Computed values

HSE06 with spin-orbit coupling run on TlHS (space group Cmc21) finished: E_g (HSE06+SOC) = 1.59 eV, valence-band-edge spin splitting calculated with HSE06 = 20 meV, CBM spin splitting (HSE06) = 59 meV, valley splitting Δ_v of the valence band edge at the HSE06 level = 20 meV, HSE06 lowest direct band gap minus fundamental band gap, both including spin–orbit coupling = 0.66 eV
r²SCAN run on LaO (lanthanum monoxide) (space group P4/nmm) finished: phonon-limited resistivity at 300 K along the most conductive direction (r2SCAN) = 23.13 μΩ-cm, ρ_max/ρ_min over crystal directions in r2SCAN = 6.01, phonon-limited resistivity at 77 K from the Ziman formula (r2SCAN) = 4.24 μΩ-cm, r2SCAN relative temperature coefficient of the electron-phonon resistivity, d(ln ρ)/dT, at 300 K = 0.395 % per K, τ_Drude (300 K, r2SCAN) = 25.3 fs, Drude plasma frequency calculated with r2SCAN = 2.46 eV
r2SCAN+rVV10, from the optical spectrum run on HgIn2TaSe2 (space group P-6m2) finished: ħω_p (Drude) = 4.51 eV
r²SCAN run on MoSi2-type Ti2Pd (space group I4/mmm) finished: ρ = 7.03 g/cm³, energy above the lowest-energy combination of other phases = -31 meV atom⁻¹, cohesive energy per atom = 4.94 eV/atom, density of states at the Fermi level = 0.58 per eV per atom